Computed values

AM05 predicts that CuPt-ordered InGaSb2 in R3m (+2% uniaxial strain along [11-20], other dimensions held) (remark: doubtful: it includes the strain energy of another functional's geometry) has a ΔE vs. the undeformed cell of 1.289 meV per atom.

MACE-MPA-0 (machine-learned potential) gives orthorhombic BaSrRu$_2$O$_6$ (barium strontium ruthenium oxide) in Amm2, No. 38 ((100) plane strained biaxially by +0.75%) a ΔE vs. the undeformed cell of 1.087 meV per atom and an avg. in-plane stress (+ = tension) of 1.761 GPa.

MEAM (force field) gives rhombohedral intermetallic PdNi in R-3m, No. 166 (-1.5% strain along [11-20], no Poisson relaxation) a ΔE vs. the undeformed cell of 2.878 meV per atom and a uniaxial stress (tension positive) of -4.814 GPa.

PBEsol predicts that a sheet of VSnSe4 (+0.8% biaxial strain in its plane) has a ΔE vs. the undeformed cell of 0.908 meV per atom and a mean normal membrane stress (tension positive) of 0.595 N/m.